1. Ge1 K1 Sb1 (P6₃mc, No. 186): r2SCAN+rVV10 effective hole mass m_h* along the direction of largest mass 1.37 mₑ, VB1–VB2 splitting at the VBM 0.67 eV, minimum energy separation to the next conduction band for states near the CBM 0.46 eV, minimum energy spacing between the highest and second-highest valence bands near the band edge 0.52 eV, mean effective mass m* of the heavier charge carrier 0.34 mₑ, electron–hole directional contrast 24.6
2. Bi4 Cd3 Na2 Sn1 (Cm, No. 8), no spin: r2SCAN volume 31.6 Å^3/atom
3. magnesium indium selenide (MgIn₂Se₄) (Imma, No. 74): r2SCAN+rVV10 static dielectric constant κ 14.7
4. Cd5Te4Cl2 (C2/c): r2SCAN+rVV10 effective hole mass m_h* along the direction of largest mass 11.69 mₑ, VB1–VB2 splitting at the VBM 0.00 eV, minimum energy separation to the next conduction band for states near the CBM 0.23 eV, minimum energy spacing between the highest and second-highest valence bands near the band edge 0.00 eV, absolute CBM offset between spin channels 0.00 eV, splitting between the spin-up and spin-down valence band maxima 0.00 eV
5. O2 Sb1 Y2 (I4/mmm, No. 139): r2SCAN+rVV10 ratio of the two largest principal plasma energies (smaller/larger) 1
6. thallium antimony telluride (TlSbTe₂) (R3̄m, No. 166): r2SCAN+rVV10 ρ 7.22 g/cc, energy above the lowest-energy combination of other phases -27 meV/atom, cohesive energy per atom 2.76 eV/atom [lab value: density 7.26 g/cm³]
7. Cu1 Li4 P3 Ti1 (Imm2, No. 44), gap: HSE06: the Bethe-Salpeter equation (on r2SCAN's bands) BSE binding energy of the lowest singlet exciton 0.169 eV, E(first bright exciton) − E(S_1) 0.000 meV, energy difference ΔE between the first non-dark singlet state and the lowest singlet state 0.000 meV, total oscillator strength per unit volume of the lowest-energy bright exciton 0.20 per nm³, lowest bright exciton oscillator strength for optimally polarised light 0.6 per nm³
8. B2 Mo1 Nb2 (P4/mbm, No. 127): anisotropic Eliashberg theory in PBEsol T_c (aniso. Eliashberg) 0.0 K
9. BaAu2GeSe4 (P-421c): r2SCAN+rVV10 ΔE_f -0.77 eV/atom
10. K7 Li8 Sb3 (P3̄m1, No. 164): r2SCAN ΔE_f -0.46 eV/atom
11. β-MnO2 (P42/mnm): a learned potential, Reuss's bound at 300 K, on a structure that the potential relaxed and DFT didn't Reuss bulk modulus at room temperature from a machine-learning interatomic potential 230.4 GPa [lab value: bulk modulus 260 GPa (pyrolusite, isothermal)]
12. Co2NiSi6 (P-3m1): r2SCAN ΔE_f -0.42 eV/atom
13. Bi2 F1 O5 Ta1 (Pca2₁, No. 29): r2SCAN volume 13.6 Å^3/atom
14. Al1 In1 O6 Te1 (P312, No. 149): r2SCAN clamped-ion permittivity ε_∞ computed with the r2SCAN functional 3.71
15. Bi2 Sb2 Se3 (R3̄m, No. 166), temperature: 300, doping: 20: r2SCAN electron m*_cond at n = 10²⁰ cm⁻³ and 300 K 0.25 mₑ, n-type Fermi surface complexity factor N_v*K* at 10²⁰ cm⁻³ and 300 K 9.1, peak thermoelectric power factor (PF) for electrons along the most favorable axis at room temperature with a constant relaxation time of 10 fs 25.0 μW/(cm K²), conductivity effective mass at a hole concentration of 10²⁰ cm⁻³ and 300 K 0.27 mₑ, Fermi surface complexity factor at room temperature for a hole concentration of 10²⁰ cm⁻³ 5.2, maximum p-type power factor along the best axis at room temperature (τ = 10 fs) 13.5 μW/(cm K²)
16. LaPdCd2 (Cmcm): PBEsol ratio of the resistivity along the least conductive direction to that along the most conductive 2.69, smallest principal value of the phonon-limited resistivity tensor at room temperature 18.85 μΩ cm, line resistivity at 8 nm linewidth and 300 K (square cross-section) 30.7 μΩ cm, Drude transport lifetime τ_tr at room temperature 13.9 fs, PBEsol plasma energy 3.49 eV, phonon contribution to the electrical resistivity at 77 K (Ziman formula) 5.98 μΩ cm